First-principles data

formula & space group & system & method & remark & enthalpy of formation [eV/atom] \\
\hline
Cu₃TeSe & Pm & 2/2 SL & DFT-r2SCAN & doubtful: it includes the strain energy of another functional's geometry & -0.1 \\
CdMgCl₄ & C2/m & - & PBE+D3 & - & -1.6 \\